DFT results

In2NP (space group P3m1, no. 156) by DFT (PBE) => density of states within about 0.2 eV of the Fermi level 0.123 states/eV per atom
LiHg3 (space group P63/mmc, no. 194), cadmium dopant on a lithium site, doped at 1 in 6, biaxially strained by +1.2% in the (0001) plane by DFT (PBEsol) => lattice constant a 6.318 Å, lattice constant c 4.780 Å, mean distance from the doped site to its 12 nearest neighbours 3.113 Å, change in volume per atom 1.481 %
In2Ga3AlSb6 (space group Cm, no. 8) by PET-OMat-S (machine-learned potential) => shear modulus (Hill average) 23.04 GPa, Young's modulus (Hill average) 58.26 GPa, highest zone-centre vibration of the computed cell 290.1 cm⁻¹
rocksalt MgSe (space group Fm-3m, no. 225) by DFT-LDA => calculated band gap 1.7 eV [observed: MgSe (zinc blende, F-43m): band gap 4.05 eV (300 K)]
Ge4SnSiN8 (space group P1), neutral Si-on-Ge antisite (site 3 of 4), 28-atom cell, from the pure elements by SevenNet-l3i5+D3(BJ) (machine-learned potential) => formation energy -2.2 eV
TaSnSe4 (space group P2/m, no. 10), isolated sheet, layer number N = 1 by DFT-LDA => density of states within about 0.2 eV of the Fermi level 0.407 states/eV per atom
TiS2 (space group P-3m1, no. 164), neutral missing titanium atom, supercell of 27 atoms by PBE+D3(BJ) => density of states within about 0.4 eV of the Fermi level 0.365 states/eV per atom
Mg3MnTe4 (space group P-4m2, no. 115), antimony dopant on a manganese site, 1 of 4 replaced by r²SCAN0 => calculated gap between filled and empty levels 1.808 eV, net spin moment of the cell 4 μB, largest spin moment on one atom 4.515 μB